r2SCAN+rVV10 predicts that the Al(111)/w-AlN(0001)/Al(111) capacitor in short circuit (8 cation planes thick, fcc Al strained to fit the film, abrupt single-domain model, polarized from bottom to top, with one N vacancy in the layer of cation plane 6 from the bottom, one per 58 Å², neutral cell, planes counted from the interface that the polarization points away from) (remark: not checked against measurements; an electrode reconstructed) has a DOS(EF) of cation plane 7 of 0.0046 per eV per cation and a DOS(EF) of cation plane 8 of 0.037 per eV per cation. r2SCAN+rVV10 predicts that a wurtzite Al₀.₆₇Sc₀.₃₃N (0001) film on a Pt(111) bottom contact and under a W(110) top contact, electrodes shorted (8 cation planes thick, ordered alloy with zigzag chains of the rarer cation, fcc Pt and bcc W strained to fit the film, abrupt single-domain model, polarized away from the top interface, planes counted from the interface that the polarization points away from) (remark: not checked against measurements; an electrode reconstructed) has a DOS(EF) of cation plane 7 of 0.0098 per eV per cation and a DOS(EF) of cation plane 8 of 0.020 per eV per cation. r2SCAN+rVV10 predicts that (0001)-oriented wurtzite-type Al₀.₇₅Y₀.₂₅N between Co(0001) electrodes at zero bias (8 cation planes thick, ordered alloy with zigzag chains of the rarer cation, hcp Co strained to fit the film, abrupt single-domain model, planes counted from the interface that the polarization points away from) (remark: not checked against measurements) has a DOS(EF) of cation plane 7 of 0.0098 per eV per cation and a DOS(EF) of cation plane 8 of 0.042 per eV per cation. r2SCAN+rVV10 predicts that a wurtzite-type AlN(0001) capacitor with Ti-terminated TiN(111) electrodes at zero bias (8 cation planes thick, rock-salt TiN strained to fit the film, abrupt single-domain model, with 1/3 N added for each outermost cation at its top interface, polarized away from the top interface, planes counted from the interface that the polarization points away from) (remark: not checked against measurements) has a DOS(EF) of cation plane 7 of 0.0037 per eV per cation and a DOS(EF) of cation plane 8 of 0.012 per eV per cation.